EAM (force field) gives Al$_{3}$Pb intermetallic [Pm$\bar{3}$m] (remark: doubtful: the cell and its end members may not have kept one structure) an enthalpy of mixing ΔH$_{mix}$ with respect to pure Fm$\bar{3}$m lead and Fm$\bar{3}$m aluminum of 225.1 meV atom⁻¹.